{"formula": "Cd3In", "sg": "R-3m", "xc": "MACE-MPA-0 (machine-learned potential)", "remark": "doubtful: it relaxed to a cell whose proportions differ from the given one's by over 8%", "shear modulus (Hill average) [GPa]": 2.72, "Young's modulus (Hill average) [GPa]": 7.95, "elastic constant C11 [GPa]": 41.55, "elastic constant C12 [GPa]": 35.20, "elastic constant C13 [GPa]": 34.83, "elastic constant C33 [GPa]": 35.38}
{"formula": "FeCoNi₂B₄", "sg": "Pm", "case": "neutral Fe antisite on the Ni site (FeNi) (site 2 of 2), pure-element reservoirs, 32-atom supercell", "xc": "SevenNet-l3i5 (machine-learned potential)", "formation energy [eV]": -0.24}
{"formula": "Ga₆AlIn₅As₃Sb₉", "sg": "Cm", "xc": "r2SCAN", "density [g/cm³]": 5.430, "mean distance to the nearest neighbour [Å]": 2.618, "lattice constant a [Å]": 7.593, "lattice constant b [Å]": 13.15, "lattice constant c [Å]": 14.55, "β of the conventional cell [°]": 100.0}
{"formula": "MoSeTe", "sg": "Cm", "xc": "LDA", "hole mass (harmonic mean over directions) [m_e]": 1.635}
{"formula": "WMo3S3Te5", "sg": "P1", "case": "F substituting for S (site 3 of 3), 1 in 6", "xc": "r²SCAN+rVV10", "lattice constant a [Å]": 3.410, "lattice constant b [Å]": 5.834, "lattice constant c [Å]": 13.96, "mean distance from the doped site to its 3 nearest neighbours [Å]": 2.367, "change in volume per atom [%]": -0.553}
{"formula": "Sc₃Ga₅BAl₃N₁₂", "sg": "P31m", "xc": "PBEsol", "formation energy [eV per atom]": -1.02}
{"formula": "Hf₂ZrSe₄Te₂", "sg": "P3m1", "case": "substitutional P on the Se site (PSe) (site 4 of 4), substituted fraction x = 1/16", "xc": "r²SCAN+D3(BJ)", "substitution energy [eV]": 1.90}
{"formula": "ordered Sn₀.₅Ge₀.₅N", "sg": "Ima2", "xc": "LDA", "calculated band gap [eV]": 0.79}
{"formula": "HfCoNiSi2", "sg": "I-4m2", "case": "(100) surface, 5.5 Å film", "xc": "PBE+rVV10L", "calculated band gap [eV]": 0.00}
{"formula": "RhIr₃O₈", "sg": "P2/m", "case": "neutral O vacancy (VO) (site 2 of 4), pure-element reservoirs, 24-atom supercell", "xc": "r2SCAN", "remark": "doubtful: it includes the strain energy of another functional's geometry", "formation energy [eV]": 3.65}
{"formula": "(101̄0)-oriented LaPd₂In surface", "sg": "P6₃/mmc", "case": "d_slab = 12.0 Å", "xc": "r2SCAN", "remark": "doubtful: it includes the strain energy of another functional's geometry", "surface energy [J/m²]": 1.32}
{"formula": "Ba4F4BrClI2", "sg": "I4mm", "xc": "PW91", "electron effective mass [electron masses]": 0.50}
{"formula": "BiSbSeTe₂", "case": "neutral Sb vacancy (VSb) (next to 1 Se and 5 Te) in a sheet, simulation box of 20 atoms", "xc": "PBE", "height between the outermost atoms [Å]": 7.729, "mean outward shift of the defect site's first shell of neighbours [Å]": -0.025, "largest shift of a host atom [Å]": 1.368}
{"formula": "HfSiC₂", "sg": "R3m", "case": "substitutional Y on the Hf site (YHf), ε_biaxial = +2.25%, strain plane (0001) in the ordered-cell basis, doping level 1/7", "xc": "HSE06", "remark": "doubtful", "calculated widest gap near the Fermi level [eV]": 1.085, "net spin moment of the cell [μB]": 1}
{"formula": "(101)-oriented CsMn₂P₂ surface", "sg": "I4/mmm", "case": "d_slab = 11.1 Å", "xc": "PBE", "density of states within about 0.2 eV of the Fermi level [states/eV per atom]": 0.564, "spin polarisation near the Fermi level [%]": -47.94, "largest spin moment on one atom [μB]": 2.933}
{"formula": "Ta₂VC₃", "sg": "P3̄m1", "case": "neutral vanadium antisite on the Ta site, simulation box of 24 atoms", "xc": "r2SCAN", "mean outward shift of the defect site's first shell of neighbours [Å]": -0.032, "largest shift of a host atom [Å]": 0.138}